- Cr1 Cs2 F6, (110)-oriented film, ~13 Å thick, outermost F replaced by H: PBEsol+DMFT largest lasting moment of a d shell in the paramagnet 2.889 μB, largest instantaneous moment of a d shell 3.013 μB
- Ag1 Co4 Mn1 Se8 [F-43m]: PBEsol+DMFT largest lasting moment of a d shell in the paramagnet 4.045 μB, largest instantaneous moment of a d shell 4.144 μB
- 211 MAX phase Nb2AlC, fluorine-on-carbon substitution (F_C), 1-in-8 replacement: PBEsol+DMFT largest lasting moment of a d shell in the paramagnet 0.083 μB, largest instantaneous moment of a d shell 1.709 μB
- Fe1 Pt3(100) slab [I4/mmm], film thickness 5.8 Å: PBEsol+DMFT largest lasting moment of a d shell in the paramagnet 2.987 μB, largest instantaneous moment of a d shell 3.112 μB
- FeGa [R-3m], Pb substituting for Fe (site 1 of 3), 1 in 13: PBEsol+DMFT largest lasting moment of a d shell in the paramagnet 1.624 μB, largest instantaneous moment of a d shell 2.227 μB
- Al1 Co1 Ir1 Ti1(110) slab [P4mm], film thickness 4.3 Å: PBEsol+DMFT largest lasting moment of a d shell in the paramagnet 0.253 μB, largest instantaneous moment of a d shell 1.569 μB, mass enhancement of the quasiparticles 1.246
- Mo1 S1 Te1 [P-6m2], bismuth-on-tellurium substitution (Bi_Te), 1-in-8 replacement: PBEsol+DMFT largest lasting moment of a d shell in the paramagnet 0.137 μB, largest instantaneous moment of a d shell 1.782 μB
- Ag2 S6 Se1 V3 [P-62m]: PBEsol+DMFT largest lasting moment of a d shell in the paramagnet 0.349 μB, largest instantaneous moment of a d shell 1.830 μB, mass enhancement of the quasiparticles 1.369